* bare anatase-phase TiO2 (101) substrate, intact adsorbed iPrOH, coverage 0.86 × 10¹⁴ cm⁻²: r²SCAN on r²SCAN+rVV10 geometries shift of the vacuum level by the adsorbate (relative to the adsorbate-free surface) -0.71 eV
* fluorinated m-HfO2(001) with 7.6 bridging F/nm², reacted F2 (split into 2 × F (on Hf)), coverage 0.95 × 10¹⁴ cm⁻²: r²SCAN on r²SCAN+rVV10 geometries (remark: one of several forms of this termination; the surface is metastable, as it has a lower form; other products may be lower) shift of the vacuum level by the adsorbate (relative to the adsorbate-free surface) 0.27 eV
* Ge(100)-(2×1) slab with one SH at the same end of every dimer in a row and one H at the opposite end, adsorbed product of the step S-H* + SiH3(NiPr2) → S-SiH3* + HNiPr2, coverage 0.78 × 10¹⁴ cm⁻²: r²SCAN on r²SCAN+rVV10 geometries (remark: the product may have lower forms) shift of the vacuum level by the adsorbate (relative to the adsorbate-free surface) -0.04 eV
* β-Si3N4(0001) surface with 6.0 NH2 and 6.0 NH groups per nm², intact adsorbed Ta(NMe2)5, coverage 0.67 × 10¹⁴ cm⁻²: r²SCAN on r²SCAN+rVV10 geometries shift of the vacuum level by the adsorbate (relative to the adsorbate-free surface) 0.14 eV
* α-quartz SiO2(10-10) with 7.6 vicinal silanols per nm², intact adsorbed AlMe3, coverage 0.76 per nm²: r²SCAN on r²SCAN+rVV10 geometries shift of the vacuum level by the adsorbate (relative to the adsorbate-free surface) 0.21 eV
* OH-terminated m-ZrO2(001) (7.5 bridging OH nm⁻²), adsorbed product of the step O-H* + Hf(NMe2)4 → O-Hf(NMe2)3* + HNMe2, coverage 0.93 × 10¹⁴ cm⁻²: r²SCAN on r²SCAN+rVV10 geometries (remark: the product may have lower forms) shift of the vacuum level by the adsorbate (relative to the adsorbate-free surface) -0.36 eV
* (2×1)-reconstructed Si(100) surface with each dimer atom capped by one F, reacted Zr(NMe2)4 (split into C4H12F2N2Zr (with F2 from the slab, with no bond to the surface) and 2 × C2H6N (on Si)), coverage 0.85 × 10¹⁴ cm⁻²: r²SCAN on r²SCAN+rVV10 geometries (remark: other products may be lower) shift of the vacuum level by the adsorbate (relative to the adsorbate-free surface) -1.06 eV
* hexagonal La2O3(0001) hydroxylated to 10.0 OH groups/nm², adsorbed product of the step O-H* + Zr(NMe2)4 → O-Zr(NMe2)3* + HNMe2, coverage 0.83 × 10¹⁴ cm⁻²: r²SCAN on r²SCAN+rVV10 geometries (remark: one of several forms of this termination; the surface is metastable, as it has a lower form; the product may have lower forms) shift of the vacuum level by the adsorbate (relative to the adsorbate-free surface) 0.80 eV
* bare 4H-SiC(11-20), reacted InMe3 (split into CH3In (on C and Si), CH3 (on Si) and CH3 (on C)), coverage 0.93 × 10¹⁴ cm⁻²: r²SCAN on r²SCAN+rVV10 geometries (remark: other products may be lower) shift of the vacuum level by the adsorbate (relative to the adsorbate-free surface) -0.62 eV
* diamond(111), with one H on each top C atom, adsorbed product of the step C-H* + SiMe3(NMe2) → C-SiMe3* + HNMe2, coverage 1.14 per nm²: r²SCAN on r²SCAN+rVV10 geometries (remark: the product may have lower forms) shift of the vacuum level by the adsorbate (relative to the adsorbate-free surface) 0.00 eV
* hydroxylated wurtzite ZnO(0001), with 5.6 bridging OH per nm², intact adsorbed pyridine, coverage 0.92 per nm²: r²SCAN on r²SCAN+rVV10 geometries (remark: the slab has an unscreened polarization field; a bond of the surface opens) shift of the vacuum level by the adsorbate (relative to the adsorbate-free surface) -0.15 eV
* amorphous Ta2O5 with 4.7 OH per nm², intact adsorbed pyridine, coverage 0.79 per nm²: r²SCAN on r²SCAN+rVV10 geometries (remark: one small patch, and a learned potential made the glass; the surface is metastable, as it has a lower form) shift of the vacuum level by the adsorbate (relative to the adsorbate-free surface) -0.08 eV
* Si0.5Ge0.5(100)-p(2×2) (clean, asymmetric-dimer model), intact adsorbed HCOOH, coverage 0.82 × 10¹⁴ cm⁻²: r²SCAN on r²SCAN+rVV10 geometries (remark: one random arrangement of the alloy) shift of the vacuum level by the adsorbate (relative to the adsorbate-free surface) -0.69 eV
* bare InAs (110) substrate, adsorbed product of the step MoO2Cl2 → MoO2Cl* + Cl*, coverage 0.64 × 10¹⁴ cm⁻²: r²SCAN on r²SCAN+rVV10 geometries (remark: the product may have lower forms) shift of the vacuum level by the adsorbate (relative to the adsorbate-free surface) 0.31 eV
* bare Cu2O (111) substrate, reacted SiH2I2 (split into H2ISi (on Cu and O) and I (on Cu)), coverage 0.81 × 10¹⁴ cm⁻²: r²SCAN on r²SCAN+rVV10 geometries (remark: another termination may be more stable; the surface is metastable, as it has a lower form; includes a rearrangement of the slab; other products may be lower) shift of the vacuum level by the adsorbate (relative to the adsorbate-free surface) -0.29 eV
* amorphous Al2O3 with 7.2 F per nm², intact adsorbed GaEt3, coverage 0.90 per nm²: r²SCAN on r²SCAN+rVV10 geometries (remark: one small patch, and a learned potential made the glass; the surface is metastable, as it has a lower form; a bond of the surface opens) shift of the vacuum level by the adsorbate (relative to the adsorbate-free surface) -0.86 eV